Simulation summary

Formula & Symmetry & Case & Theory & Remark & ΔE$_{rxn}$ per atom removed (overall reaction) [eV] \\
\hline
amorphous form of AlF$_{3}$ & - & reaction Al* + 3 F* + 2 PMe3(g) → Al vacancy + AlF3(PMe3)2(g) at a top Al atom (originally bonded to 5 F), 1.39 nm² supercell & HSE06-D3(BJ)//r²SCAN+rVV10 & not checked against measurements; one site of one small amorphous model & 1.63 \\
β-ZrF$_{4}$(100) slab & - & reaction Zr* + 4 F* + SiCl4(g) → Zr vacancy + ZrF3Cl(g) + SiFCl3(g) at a top Zr atom (originally bonded to 6 F), 1.54 nm² supercell & RPBE//r²SCAN+rVV10 & r2SCAN+rVV10 missed its lab check on which materials etch & 0.42 \\
solid ZrF$_{4}$ & C2/c & etch reaction ZrF4(s) + 4 CH4(g) → Zr(CH3)4(g) + 4 HF(g) & HSE06-D3(BJ)//r²SCAN+rVV10 & only r2SCAN+rVV10 has a lab check's verdict & 11.81 \\
fluorinated monoclinic HfO2(-111), with 18.3 F per nm² & - & reaction Hf* + 4 F* + CH3COOH(g) → Hf vacancy + HfF3(CH3COO)(g) + HF(g) at a top Hf atom (originally bonded to already come out onto the surface, 6.3 Å from its site, and has 6 F), in a rebuilt form of the surface, 1.31 nm² cell & r²SCAN+rVV10 & this method missed its lab check on which materials etch; the surface has many rebuilt forms, and lower ones may exist; the surface is metastable, as it has a lower form & 2.90 \\